1. Fe₃Ge [Fm3̄m], Co_{Ge} center, 1 out of 8: OFR2 (remark: doubtful: it includes the strain energy of another functional's geometry) substitutional energy 0.28 eV
2. Sc₄RhNi₂Zn [R3̄m], Cd_{Zn} center, 1 out of 4: r2SCAN cell parameter a 4.554 Å, lattice constant c 22.42 Å, mean dopant–neighbour distance over the 8 closest atoms 2.881 Å, change in average atomic volume 1.278 %
3. Ca₃MgO₄ [Cmmm]: PBEsol modulus of rigidity (Hill average) 81.13 GPa, Young's modulus (Voigt–Reuss–Hill average) 199.4 GPa, Poisson's ratio (Voigt–Reuss–Hill average) 0.229, isotropic aggregate VP 8.197 km s⁻¹, polycrystalline transverse sound velocity 4.860 km s⁻¹, Debye temperature ΘD from the average sound velocity 688.6 K
4. ordered MoS₁.₂₅Se₀.₅Te₀.₂₅, Sb_{Se} center (site 2 of 2) in a sheet, 1 out of 8: PBEsol substitutional energy 2.02 eV